Simulation summary

Formula  Space group  Case  Theory  Remark  Result
Ca2Pd4InSn (10-10)  P-3m1, #164  d_slab = 7.9 Å  PBEsol  doubtful  D(E) averaged from about 0.2 eV below to about 0.2 eV above EF 0.486 states/eV per atom
ordered Sn0.75Ge0.25O2  Cm, #8  neutral O(i) defect, 36-atom supercell, referenced to the pure elements  r2SCAN+D3(BJ)  -  E_form 1.53 eV